Simulation summary

We ran LDA on Ti3TaIr2 in Cmmm and found that its formation energy is -0.68 eV/atom.